Computed values

Formula, Symmetry, System, Method, Remark, Result
HfGeO₄, I4̄m2, at 6 gigapascals, SevenNet-0+D3(BJ) (machine-learned potential), without LO-TO splitting, top zone-centre optical mode 750 1/cm
Zr₂TiN₃, P3̄m1, "(0001)-plane biaxial strain: -1.5%, cell clamped out of plane", GGA-PBEsol, -, average DOS within approximately ±0.2 eV of the Fermi level 0.329 states/eV per atom; strain energy Es 10.09 meV atom⁻¹; mean biaxial stress (tension positive) -9.898 GPa
Ga₆NP₅, C222, +2.4% (001) biaxial strain, GGA-PBE, -, maximum distance from P to its first-shell neighbors 2.422 Å; ε⊥ (normal to the (001) plane) -2.081 %
TaAl, Cmmm, -, GGA-PBE, -, bulk modulus 157 GPa
Ti3CuAl2, P2/m, +6.75% shear strain between [001] and [010], GGA-PBE, -, average DOS within approximately ±0.4 eV of the Fermi level 0.957 states/eV per atom
CsGeI₂Br, Pmmm, +2% (001) biaxial strain, GGA-PBEsol, -, lowest ω_opt(Γ) (< 0 if imaginary) -93.49 1/cm
SnSSe, P6₃mc, -0.8% (0001) biaxial strain, PBE+D3(BJ), -, a-axis length 3.724 Å; c 11.87 Å; mass density 5.355 g/cm3; mean NN distance 2.635 Å; d_min(Sn–first shell) 2.606 Å; maximum distance from Sn to its first-shell neighbors 2.694 Å
1T-PtSe₂, -, -, rev-vdW-DF2, -, average DOS within approximately ±0.2 eV of the Fermi level 0.248 states/eV per atom